cubic PtCo<sub>4</sub>Fe (F-43m), using the NbCo<sub>4</sub>Pt cell parameters by PBEsol -> magnetic moment 1.70 μB/atom
orthorhombic CrIrAl<sub>2</sub>O<sub>8</sub> (Cmmm) by HSE06 -> magnetic moment 0.25 μB/atom
tetragonal In<sub>2</sub>Ni<sub>2</sub>Co<sub>2</sub>CdMg (P-4m2), under 6 GPa pressure by r2SCAN -> magnetic moment 0.34 μB/atom
monoclinic SnVS<sub>2</sub>Se<sub>2</sub> (Pm), +3% biaxial strain parallel to (100) by r2SCAN+rVV10 -> magnetic moment 0.15 μB/atom
tetragonal NbZr<sub>2</sub>CrN<sub>4</sub> (I-4m2), alternating spin-up and spin-down (001) planes by HSE06 -> magnetic moment 0.00 μB/atom
monoclinic Ni<sub>4</sub>Pd<sub>4</sub>Fe (C2/m), +2% biaxial strain parallel to (100) by EV93 -> magnetic moment 0.81 μB/atom
TiCo4Ge3 (I4/mmm) by PBEsol -> magnetic moment 0.34 μB/atom
FePt5 (Cmmm), spins alternating (110) planes by r2SCAN -> magnetic moment 0.00 μB/atom
cubic Fe<sub>3</sub>Nb (Pm-3m), using the VFe<sub>3</sub> cell parameters by PBEsol -> magnetic moment 0.58 μB/atom
trigonal VZrHfS<sub>6</sub> (P3m1), sheared by +6.75% between the [11-20] and [1-100] axes by rev-vdW-DF2 -> magnetic moment 0.11 μB/atom
FeBiO4 (I41/a), at 1.5 GPa by r2SCAN -> magnetic moment 0.50 μB/atom
trigonal V<sub>2</sub>TiSSe<sub>5</sub> (P3m1) by LDA -> magnetic moment 0.15 μB/atom
Ca6VSO7 (F-43m) by LDA -> magnetic moment 0.07 μB/atom
tetragonal Al<sub>2</sub>Co<sub>5</sub>Ti<sub>3</sub> (P4/mmm) by MGGAC -> magnetic moment 0.33 μB/atom
triclinic GaMnCuS<sub>3</sub> (P1), parallel magnetic moments by PBEsol -> magnetic moment 0.83 μB/atom
monoclinic GdHO<sub>2</sub> (P2<sub>1</sub>/m) by OFR2 -> magnetic moment 1.75 μB/atom